DFT results

With LAK, we obtain for a neutral Ge vacancy (next to 2 Si and 2 Sn) in ordered Sn$_{0.25}$Si$_{0.25}$Ge$_{0.5}$ (Pm) (cell size N$_{atoms}$ = 32) a calculated HOMO-LUMO energy gap ΔE$_{HL}$ of 0.000 eV. With DFT-PBEsol, we obtain for S substituting for As (next to 3 Ga and 1 In) in InGa3As3Sb (Pm) (1 in 12) a calculated HOMO-LUMO energy gap ΔE$_{HL}$ of 0.000 eV. With DFT-r2SCAN, we obtain for Br substituting for S in Pb2SeS (P4/mmm) (under +0.75% of biaxial strain in the (001) plane, 25% Br) a calculated HOMO-LUMO energy gap ΔE$_{HL}$ of 0.000 eV. With DFT-r2SCAN, we obtain for Rh substituting for W in wolframite-type MgWO4 (P2/c) (1 in 8) a calculated HOMO-LUMO energy gap ΔE$_{HL}$ of 1.036 eV. Calculations on I on the Se site (site 3 of 3) in ordered W$_{0.75}$Mo$_{0.25}$Se$_{0.75}$Te$_{1.25}$ (Cm) (1 out of 6) with DFT-r2SCAN yield a calculated HOMO-LUMO energy gap ΔE$_{HL}$ of 0.000 eV. With r2SCAN+D3(BJ), we obtain for a neutral P antisite on the Ga site (site 3 of 4) in Ga$_{2}$NP (Cm) (cell size N$_{atoms}$ = 32) a calculated HOMO-LUMO energy gap ΔE$_{HL}$ of 0.000 eV. With N12, we obtain for a neutral P antisite on the N site (site 4 of 5) in Al$_{5}$InN$_{5}$P (Cm) (cell size N$_{atoms}$ = 36) a calculated HOMO-LUMO energy gap ΔE$_{HL}$ of 0.038 eV. With DFT-HSE06, we obtain for Cu on the Ag site (5-fold site) in Ag$_{6}$SiSO$_{8}$ (I4$_{1}$/amd) (1 out of 12) a calculated HOMO-LUMO energy gap ΔE$_{HL}$ of 1.089 eV. Calculations on a neutral Sr vacancy in SnSrO$_{3}$ (P2$_{1}$/m) (cell size N$_{atoms}$ = 30) with DD-r2SCANH yield a calculated HOMO-LUMO energy gap ΔE$_{HL}$ of 2.794 eV, a net spin magnetisation per cell of 2 Bohr magnetons and a highest spin moment of any atom of 0.831 Bohr magnetons. With DFT-PBEsol, we obtain for SnGe$_{4}$Si (Cm) a calculated HOMO-LUMO energy gap ΔE$_{HL}$ of 0.030 eV. Calculations on Mo on the Zr site in AlAu$_{2}$Zr$_{3}$ (Fd$\bar{3}$m) (1 out of 12) with DFT (LDA) yield a calculated HOMO-LUMO energy gap ΔE$_{HL}$ of 0.000 eV. Calculations on Cu on the Ga site (6-fold site) in Ga$_{2}$Ca$_{2}$O$_{5}$ (Ima2) (1 out of 8) with DFT (LDA) yield a calculated HOMO-LUMO energy gap ΔE$_{HL}$ of 0.689 eV. Calculations on Au on the Ge site (5-fold site) in GeTe (P4/m) (1 out of 16) with DFT-r2SCAN yield a calculated HOMO-LUMO energy gap ΔE$_{HL}$ of 0.000 eV. With DFT-PBEsol, we obtain for a neutral Ge vacancy (site 2 of 3) in ordered Si$_{0.5}$Ge$_{0.5}$ (P$\bar{6}$m2) (cell size N$_{atoms}$ = 36) a calculated HOMO-LUMO energy gap ΔE$_{HL}$ of 0.000 eV. With DD-r2SCANH, we obtain for Pb on the Ag site in CuAg$_{2}$FrSe$_{2}$ (C2/m) (1 out of 8) a calculated HOMO-LUMO energy gap ΔE$_{HL}$ of 1.408 eV, a net spin magnetisation per cell of 1 Bohr magnetons and a highest spin moment of any atom of 0.243 Bohr magnetons. Calculations on a neutral In antisite on the As site (site 3 of 3) in In$_{6}$P$_{2}$As$_{3}$Sb (C2) (cell size N$_{atoms}$ = 36) with DFT-HSE06 (remark: doubtful: the run may have ended in a false, metastable or unconverged electronic or spin state) yield a calculated HOMO-LUMO energy gap ΔE$_{HL}$ of 0.000 eV.